DFT results

We ran r²SCAN on HSE06 geometries on Si on B's site next to a vacancy of B in BN (F-43m) (charge +1, spin 3/2, about Cs symmetry, nucleus: B with 4 N at 1.53 to 1.58 Å, 3.1 Å from the atom with the most spin, mean of 4 alike) and found that its ¹¹B quadrupolar coupling constant C_Q is 0.29 MHz and its net spin within the atom's Voronoi cell is -0.008 electrons.